Computed values

We ran r2SCAN meta-GGA on heavily doped Ge (Fd-3m) with P substituting for 1.85% of the host atoms (8.1×10²⁰ cm⁻³) (neutral dopants on a regular lattice, r2SCAN cell of the dopant-free crystal, SOC off, L valley used for the CBM) (remark: not checked against measurements) and found that its Γ-valley offset from the conduction band edge in the undoped material is -0.062 eV, its position of the conduction band's Δ minimum (k = 0.81 ΓX) with respect to E_c before doping is 0.346 eV and its Δ(E_valley − E_c), doped minus undoped, for the CB valley at 0.81 of Γ→X is 0.050 eV.
We ran harmonic transition-state theory on RPBE//rev-vdW-DF2 on the reaction NbBr4* → NbBr3* + Br* on Si-terminated NbSi2(10-12) (remark: the surface itself rearranges) and found that its common logarithm of the rate constant of the back reaction in s⁻¹ per site, at 300 °C and unit coverages is 5.9.
We ran rev-vdW-DF2 on layer of N adatoms on the (100) surface of CoSi with mixed Co-Si termination (lateral cell area: 1.17 nm²) (remark: not checked against measurements; the surface itself rearranges; lies above a mixture of thinner and denser layers in rev-vdW-DF2) and found that its mean energy of formation per adsorbate from N₂(g) at 6.8 per nm² is 0.20 eV and its mean energy of formation per adsorbate from N₂(g) at 8.5 per nm² is 0.13 eV.
We ran HSE06 (partly with r2SCAN force constants) + T-matrix and Boltzmann transport on Cu on Al's site in α-Al2O3 (R-3c) (neutral, 2 unpaired electrons, 1e20 defects/cm³, averaged over directions) (remark: the same calculation in r2SCAN missed its lab check; leaves out scattering by the defect's spin or reorientation) and found that its phonon thermal conductivity at 300 K with mean free paths limited to 20 nm by boundary scattering is 11.8 W/m-K, its phonon thermal conductivity at 300 K with mean free paths limited to 100 nm by boundary scattering is 19.2 W/m-K and its phonon thermal conductivity at 300 K with mean free paths limited to 1000 nm by boundary scattering is 28.1 W/m-K.
We ran one-shot HSE06 on r2SCAN+rVV10 orbitals and geometries on a free-standing (010) slab of monoclinic (P21/c) HfO₂ with 2 cation layers (clean surface) (remark: this method missed its lab check; it may have no barrier to the lower form; only metastable; the k-mesh can miss a band edge) and found that its average bulk-referenced IP of the two surfaces is 8.14 eV.
When the etch reaction ZnO(s) + 2 iPrOH(g) → Zn(OiPr)2(g) + H2O(g) of bulk ZnO crystal (P63mc) is calculated with rev-vdW-DF2//r2SCAN+rVV10 (remark: only r2SCAN+rVV10 has a lab check's verdict), the energy change of the overall reaction per etched atom is 1.67 eV.
When the reaction Cu(CH3CH(CH2)CH3)* → Cu(CH3C(CH2)CH3)* + H* on Al-terminated θ-CuAl2(001) is calculated with optB88-vdW//rev-vdW-DF2 (remark: this method puts whole depositions too far uphill), the energy of reaction with all species adsorbed separately is 0.13 eV.
We ran RPBE//rev-vdW-DF2 on COOH on Ru(0001) in the presence of preadsorbed EtCp (1.3 ligands/nm²) (lateral cell area: 1.59 nm²) (remark: the same calculation in rev-vdW-DF2 missed its lab check on clean surfaces; the clean surface's cell may differ in width) and found that its ΔE_ads relative to the clean surface (positive = weaker adsorption) is 0.02 eV.
When the aqueous reaction H2O + H8O6Si4 (SMILES O[Si]1(O)O[SiH2]O[SiH2]O[SiH2]O1) → Si(OH)3(OSiH2OSiH2OSiH2OH) (non-ionized species at 1 mol·L⁻¹ in pure water, solvent not modeled explicitly) is calculated with ωB97M-V/SMD//B3LYP-D4 (remark: checked against only a few measurements), the reaction free energy at 25 °C is 27.7 kJ/mol and the ΔE_rxn (electronic) is -7.5 kJ/mol.
We ran PBE0-D3(BJ) on r2SCAN+rVV10 geometries on the reaction Si-C + H2O → Si-OH + H-C of one molecule with one Si-C bond in amorphous SiOCN with 11% H (modelled as Si40O40N18C10H14) (mean over 3 typical bonds) (remark: the same calculation in r2SCAN+rVV10 missed its lab check on reaction energies; the glass is a bond-switching model) and found that its reaction energy relative to the gas-phase molecule and the pristine glass (negative = exothermic) is -0.10 eV.
When the band of the N-H stretch of NH bonded to Mo and N (mixed with the antisymmetric N-H stretch of hydrogen-bonded NH2 bonded to N; one mode per cell) at the reacting site after the step N-MoF5* + N2H4 → N-MoF4(NHNH2)* + HF (earlier: MoF6 binds at N-H and loses F as HF; one surface proton had also moved) on (0001) surface of β-Si₃N₄ bearing 6.0 NH₂ and 6.0 NH per square nanometer (A_cell = 1.5 nm²) is calculated with r2SCAN+rVV10 (remark: such values missed their lab check in r2SCAN+rVV10; the product may have lower forms; rough for a hydrogen-bonded group), the Morse-corrected vibrational frequency is 3336 cm-1.
We ran TASK on r2SCAN geometries on InGaZnO4 (R3m) with Hf on 11.1% of the In sites (1.4×10²¹ cm⁻³) (crystal with Ga and Zn in separate layers, periodic array of neutral dopants, at the undoped r2SCAN lattice, site symmetry m, no spin-orbit coupling) (remark: the same calculation in HSE06 missed its lab check; another form is close in energy, and other methods may prefer it) and found that its calculated energy gap change of the dopant-free host with an equal number of excess electrons in a homogeneous neutralizing background is -0.034 eV, its shift of the absorption edge to higher energy in the dopant-free host with the same number of extra electrons in jellium is 1.243 eV, its optical mass of the pristine host at the same free-electron density with compensating jellium is 0.473 mₑ and its unscreened ω_p of the jellium-compensated pristine host at equal electron concentration is 1.99 eV.
When the surface step CHC(O)CH₂O* + O* → CHC(O)CHO* + OH* on the (111) face of copper is calculated with RPBE//rev-vdW-DF2, the E_a relative to separately adsorbed reactants is 1.12 eV.
We ran HSE06-D3//r2SCAN+rVV10 on iPrOH adsorbed on bare Si(100), with buckled dimers (p(2×2)) (coverage 0.85 × 10¹⁴ cm⁻², molecular state) (remark: the same calculation in r2SCAN+rVV10 missed its lab check) and found that its electronic adsorption energy ΔE_ads, exothermic negative is -1.43 eV.
When a Zn atom (bonded to 4 O at 1.92 to 2.00 Å) in indium zinc oxide (amorphous, 5 In per 1 Zn) (quenched sample no. 2, free of defects) is calculated with LAK on r2SCAN geometries (remark: such values missed their lab check; a learned potential made the glass), the ⁶⁷Zn NMR quadrupolar coupling parameter C_Q is -21.1 MHz.
We ran r2SCAN+rVV10//rev-vdW-DF2 on the reaction AlH3(N(CH3)3)* → AlH2(N(CH3)3)* + H* on Al/Ir-terminated IrAl(110) (remark: the same calculation in rev-vdW-DF2 missed its lab check; it probably has a faster way to split) and found that its reaction barrier measured from the adsorbed reactant is 0.18 eV and its E_a,app (from the gas-phase reactant) is -4.06 eV.
We ran optB88-vdW//rev-vdW-DF2 on SiBrCl_ads → SiBr_ads + Cl_ads on silicon-terminated Mo₃Si(110) (remark: the same calculation in rev-vdW-DF2 missed its lab check) and found that its reaction barrier measured from the adsorbed reactant is 0.44 eV.
When the aqueous [As(H₃SiO₄)(OH)₂] complex (trigonal pyramidal, singlet, ligand bound by 1 O, protonated at O ×3; ligand, in any protonation state: silicate) is calculated with B3LYP-D4/C-PCM with 12 explicit outer waters, the mean As–O_ligand bond distance is 1.805 Å, the ⟨r(As–O_OH)⟩ is 1.809 Å, the number of H-bonds donated by the solute to the outer waters is 5 and the number of hydrogen bonds accepted from outer-sphere water molecules is 4.
We ran transition-state theory on r2SCAN+rVV10 on the reaction Si-F + NH3 → Si-NH2 + HF of one molecule with one Si-F bond in fluorosilicate glass (SiOF) with 7% F (modelled as Si36F8O68) (at one 1.58 Å bond picked for a low transition state, with the attacked Si bonded to F at 1.58, O at 1.60, O at 1.61 and O at 1.62 Å, and the leaving F to Si at 1.58 Å, the 1st of 2 such) (remark: not checked against measurements; the glass is a bond-switching model; other bonds change too; may be several orders of magnitude too high; the highest of 2 saddles; rough, as the saddle's unstable mode wasn't resolved; no tunnelling or back reaction) and found that its lg k at 25 °C (rate constant k in s⁻¹, reactant molecule already beside the bond) is 2.9 and its log10 of the rate in s⁻¹, normalized per bond, at the equilibrium gas loading for 1 bar and 25 °C is -3.4.
We ran HSE06-D3(BJ)//r2SCAN+rVV10 on the reaction O-H* + Ru(EtCp)2 → O-Ru(EtCp)* + EtCpH (Ru(EtCp)2 = bis(ethylcyclopentadienyl)ruthenium) at a full inhibitor layer of (dimethylamino)trimethylsilane (bound by SiMe3(NMe2) + H* → SiC3H9* + C2H7N; 3.0 per nm²), less one molecule per cell, on hydroxylated m-ZrO₂(-111) with 4.5 bridging OH/nm² (slab cell with a surface area of 1.33 nm²) (remark: not checked against measurements) and found that its E_TS relative to the separated reactants is 2.11 eV, its activation barrier from the adsorbed state is 3.29 eV, its ΔE‡ shift of the TS level by the inhibitor (inhibited − uninhibited, best site on each) is 1.33 eV, its energy of the adsorbed products relative to the separated reactants is 1.49 eV and its reaction energy between isolated reactants and isolated products is 1.06 eV.
We ran DFT-LDA on La-substituted rutile TiO₂ (8-f.u. supercell, 2 La_Ti, 1 oxygen vacancy) (lowest-energy configuration found, (001) film under 0% biaxial strain, space group P1, ideal rutile axes with a ≤ b, single domain, constant strain, 0 K) (remark: the same calculation in r2SCAN+rVV10 missed its lab check; the rutile cell is partly reconstructed; undoped rutile TiO2 comes out much too soft) and found that its lowest principal static k-value is 13.3, its middle principal value of the diagonalised static permittivity tensor is 25.2 and its ε_static (largest eigenvalue) is 30.1.
When an O atom (neighbours In at 2.12 Å (which has 5 O), In at 2.14 Å (5 O), In at 2.16 Å (6 O), In at 2.34 Å (7 O)) in indium gallium oxide (amorphous, 3 In per 1 Ga) (quenched structure 1, no defects, broadening of 1 eV, energy axis shifted so the ZnO peak matches experiment) is calculated with r2SCAN with half a core hole (remark: such values missed their lab check; a learned potential made the glass), the onset energy of the oxygen K-edge NEXAFS spectrum at the 0.25 Mb level is 531.41 eV, the centre of gravity of the oxygen K-edge X-ray absorption spectrum over 528–548 eV is 538.57 eV, the O K-edge XANES peak energy (peak 1 of 2) is 533.5 eV and the O K-edge absorption peak energy (2nd of 2 peaks) is 539.1 eV.
We ran PBEsol (partly with r2SCAN force constants) + T-matrix and Boltzmann transport on a Cu dopant on a Si site (CuSi) in β-SiC (neutral defect with 3 unpaired electrons, concentration 1 × 10²⁰ cm⁻³) (remark: the same calculation in r2SCAN missed its lab check; leaves out scattering by the defect's spin or reorientation; from a small supercell, whose images affect the defect strongly) and found that its mode-averaged phonon scattering rate at 2 THz due solely to defect-induced mass disorder is 0.14 ns⁻¹, its mode-averaged phonon scattering rate at 3 THz due solely to defect-induced mass disorder is 0.86 ns⁻¹, its mode-averaged phonon scattering rate at 4 THz due solely to defect-induced mass disorder is 3.9 ns⁻¹, its mode-averaged phonon scattering rate at 6 THz due solely to defect-induced mass disorder is 66 ns⁻¹, its mode-averaged phonon scattering rate at 8 THz due solely to defect-induced mass disorder is 95 ns⁻¹ and its mode-averaged phonon scattering rate at 12 THz due solely to defect-induced mass disorder is 44 ns⁻¹.
We ran r2SCAN+rVV10//rev-vdW-DF2 on CH3NH adsorbed on Si-terminated IrSi(011) (axes b < a < c) (remark: the same calculation in rev-vdW-DF2 missed its lab check) and found that its ΔE_form with CH₄, NH₃ and H₂ gases as the energy reference is -0.11 eV.
When near-interface Si dangling bond (back bonds: 2 Si, 1 O) in a HfO₂/SiO₂/Si(001) stack (0.5 Å into the Si from interface 4, the lower (001) face of Si against SiO2, total charge 0, reaction: Si-H + H′2 → Si-H′ + HH′) is calculated with RPBE (remark: one path at one site in one model; the reactants have a lower arrangement; the same calculation in HSE06 missed its lab check), the E(initial) w.r.t. isolated passivated site (q = 0) + gas-phase H₂ is 0.81 eV.
We ran r2SCAN meta-GGA on Al-terminated θ-CuAl2(110) under a thin melt-quenched SiOCH layer (layer of 53 atoms per nm², mean of 2 samples, cut with its top layer 1.35 Å above the next (Al) layer, termination variant 1, 163 Å² surface cell) (remark: not checked against measurements; a learned potential made the layer) and found that its fraction of reflected electrons with conserved in-plane wavevector is 0.46 and its electron interband reflection coefficient is 0.37.
We ran r2SCAN+rVV10//rev-vdW-DF2 on SiH₂OC(CH₃)(CHC(CH₃)(O)) on Mo(111) (remark: the same calculation in rev-vdW-DF2 missed its lab check; some starts fell apart, so it may be short-lived) and found that its formation energy relative to CH₄(g), H₂O(g), SiH₄(g) and H₂(g) is 0.57 eV.
We ran optB88-vdW//rev-vdW-DF2 on an adlayer of atomic N on Al-terminated D023-ZrAl3(110) (lateral cell area: 1.47 nm²) (remark: not checked against measurements; the surface itself rearranges; may be far too high, as forms that rebuild the surface were set aside) and found that its mean energy of formation per adsorbate from N₂(g) at 8.2 per nm² is -1.45 eV and its mean energy of formation per adsorbate from N₂(g) at 10.2 per nm² is -1.42 eV.
We ran rev-vdW-DF2 on AlF₂I on Al/Co-terminated CoAl(110) (remark: this method missed its lab check on binding energies; a pose with a barely broken bond is lower; some starts fell apart, so it may be short-lived) and found that its ΔG_ads (harmonic approximation, 200 °C, 10 Pa) is -0.53 eV, its ΔG_ads (harmonic approximation, 300 °C, 10 Pa) is -0.26 eV and its ΔG_ads (harmonic approximation, 400 °C, 10 Pa) is 0.01 eV.
When the reaction benzotriazole → C6H5N3* (with its ring open) on clean (100)-oriented TiN surface (slab cell with a surface area of 1.16 nm²) is calculated with rev-vdW-DF2//r2SCAN+rVV10 (remark: r2SCAN+rVV10 missed its lab check on barriers), the activation barrier from the adsorbed state is 0.26 eV and the E_TS relative to the separated reactants is -1.04 eV.
We ran r2SCAN+rVV10//rev-vdW-DF2 on the surface reaction Al(CH₃)₃(ads) + RhF₆(ads) → Al(CH₃)₃F(ads) + RhF₅(ads) on Al/Rh-terminated RhAl(110) (remark: this method puts whole depositions too far uphill) and found that its energy of reaction with all species adsorbed separately is -3.64 eV.
When α-MoSi₂ (I4/mmm) (r2SCAN-relaxed structure) is calculated with r2SCAN meta-GGA, the Fermi velocity averaged over the Fermi surface is 6.43 ×10⁵ m/s.